Computed values

| Compound | Space group | Case | Theory | Remark | Result |
|---|---|---|---|---|---|
| HfZr2Ti2N5 | Immm, #71 | neutral Zr vacancy (V_Zr), 50-atom supercell | PBEsol | - | density of states within about 0.4 eV of the Fermi level 0.359 states/eV per atom |
| FeCu4S4 | I-42m | neutral Fe vacancy, 36-atom cell | HSE06 | - | density of states within about 0.4 eV of the Fermi level 0.349 states/eV per atom; spin polarisation near the Fermi level 40.40 %; net spin moment of the cell 10.99 μB; largest spin moment on one atom 3.519 μB |
| TiMoAuAl | Pmmm, #47 | Hf replacing Ti (Hf_Ti), 1 in every 8 substituted | SCAN+rVV10 | doubtful: it includes the strain energy of another functional's geometry | substitution energy 0.28 eV |
| Mg2Ga | P63/mmc | (10-11) surface, 10.6 Å film | r²SCAN | - | work function 3.88 eV |
| TaMnFeSn(110) | F-43m, #216 | film thickness 10.7 Å | PBEsol | - | largest spin moment on one atom 2.910 μB |
| TaMo3W2Al2 | I4mm | - | HSE06 | - | density of states within about 0.4 eV of the Fermi level 0.513 states/eV per atom; shear modulus (Hill average) 96.80 GPa; Young's modulus (Hill average) 255.9 GPa; highest zone-centre vibration of the computed cell 349.0 cm⁻¹; energy of mixing from Ta2WAl and Mo2WAl in the P4/mmm structure 22.45 meV/atom; Poisson's ratio (Hill average) 0.322 |
| MgCdZnO3 | P63mc, #186 | neutral Cd vacancy (V_Cd), 48-atom supercell | r²SCAN | doubtful: the moment doesn't fit the electron count, so bands are partly filled on this k-mesh | net spin moment of the cell 1.749 μB; largest spin moment on one atom 0.462 μB |
| Ti4InSnC2 | P-6m2, #187 | - | PBEsol | - | density of states within about 0.4 eV of the Fermi level 0.418 states/eV per atom |